Ca2Cu [Pnma] by r2SCAN+rVV10 (remark: another defect is cheaper) -> minimum swap energy ΔE_swap over pairs of unlike atoms 2.85 eV
Zn2SrSb2 [P-3m1, No. 164] by r2SCAN+rVV10 -> minimum swap energy ΔE_swap over pairs of unlike atoms 2.63 eV
SnAg2BaS4 [I222, No. 23] by r2SCAN+rVV10 -> minimum swap energy ΔE_swap over pairs of unlike atoms 1.25 eV
chalcopyrite GaLiSe2 by r2SCAN+rVV10 -> minimum swap energy ΔE_swap over pairs of unlike atoms 1.40 eV
LaAsS [Pnma, No. 62], elements: metals by r2SCAN+rVV10 -> minimum swap energy ΔE_swap over pairs of unlike atoms 4.69 eV
GaAgLi [P6_3/mmc, No. 194] by DFT-r2SCAN -> minimum swap energy ΔE_swap over pairs of unlike atoms 0.04 eV
AlPt3Fe2 [Cmmm, No. 65], elements: metals by DFT-r2SCAN -> minimum swap energy ΔE_swap over pairs of unlike atoms 0.13 eV
CuNd4Te3 [Pm-3m, No. 221], elements: metals by DFT-r2SCAN -> minimum swap energy ΔE_swap over pairs of unlike atoms -1.29 eV